Q: What does SevenNet-l3i5 (machine-learned potential) give for tetragonal Al5Ni4Ru (P4/mmm) (remark: without LO-TO splitting)?
A: The top zone-centre optical mode is 342 1/cm.

Q: What does GGA-PBEsol give for Ba2In6Cd (P-3m1) (remark: without LO-TO splitting)?
A: The top zone-centre optical mode is 136 1/cm.

Task: estimate the HSE06+D3(BJ) result for monoclinic C5H7N3O3 (P2_1/c) (under an applied pressure of 6 GPa).
Answer: calculated energy band gap 2.7 eV

Task: estimate the GGA-PBEsol result for rhombohedral Ag2KPCl6 (R3).
Answer: calculated minimum vertical band gap 2.679 eV

Task: estimate the PBEsol+DMFT result for monoclinic AgNi2S4 (P2/m) ((001) biaxial strain, ε = -2.4%).
Answer: largest long-lived d-shell local moment in the paramagnetic state 0.116 μB, largest instantaneous d-shell moment m_inst 1.114 μB and quasiparticle mass renormalization 1.129

Task: estimate the r²SCAN result for orthorhombic Zn3Cu2PdSc2Hf (Amm2).
Answer: N(E) within ~0.2 eV of E_F 0.692 states/eV per atom

Task: estimate the MN12-SX result for trigonal ordered Ge0.25Si0.75 (P3m1).
Answer: calculated energy band gap 0.8 eV

Q: What does rVV10 give for CTe2 (Ibam) (at 6 GPa)?
A: The N(E) within ~0.4 eV of E_F is 0.425 states/eV per atom.

Q: What does HSE give for hexagonal Al3CuNiPdZr3 (P-6) ((11-20) biaxial strain, ε = +1.5%)?
A: The N(E) within ~0.2 eV of E_F is 0.427 states/eV per atom, the E(ε) − E(0) is 4.709 meV/atom and the average in-plane stress (tensile positive) is 2.885 GPa.

Task: estimate the rev-vdW-DF2 result for monoclinic Al2TeS4 (C2/m).
Answer: formation enthalpy -0.9 eV per atom

Q: What does GGA-PBEsol give for cubic TiCoF6 (Fm-3m)?
A: The single-crystal elastic constant C44 is 21.36 GPa, the highest spin magnetic moment among all atomic sites is 2.715 μB, the Poisson's ratio (Voigt–Reuss–Hill average) is 0.323, the v_L (polycrystal) is 6.886 km/s, the polycrystalline transverse sound velocity is 3.520 km/s and the Debye temperature from elastic wave velocities is 483.5 K.

Q: What does rMS-RPBEl give for cubic BiY (Pm-3m)?
A: The N(E) within ~0.2 eV of E_F is 1.036 states/eV per atom.

Q: What does PET-OMat-S (machine-learned potential) give for orthorhombic AlPt2Sc2 (Immm)?
A: The modulus of rigidity (Hill average) is 42.71 GPa, the modulus of elasticity (Hill average) is 115.1 GPa, the Poisson's ratio (Voigt–Reuss–Hill average) is 0.348, the v_L (polycrystal) is 4.481 km/s, the polycrystalline transverse sound velocity is 2.165 km/s and the Debye temperature from elastic wave velocities is 274.0 K.

Task: estimate the B3LYP result for β-GaSe (P63/mmc) (-1% uniaxial strain along [0001]).
Answer: calculated energy band gap 2.1 eV
In the lab, unstrained GaSe (hexagonal, P63/mmc) shows a band gap of 2.09 eV.

Task: estimate the SevenNet-0 (machine-learned potential) result for rhombohedral In3MgCa3Sr (R-3m) (R-3m chemical order, 50% hetero-pairs).
Answer: incompressibility 31 GPa

Q: What does HSE give for monoclinic Pb3Se2Te (P2/m)?
A: The calculated energy band gap is 0.6 eV.